First-principles data

* Pt5Ni (P-62m): DFT (PBEsol) net magnetic moment μ 0.34 Bohr magnetons per atom
* FeIr₂Ni₈ (C2/m), (100) surface plane, 12.3 Å slab: DFT (PBEsol) net magnetic moment μ 0.81 Bohr magnetons per atom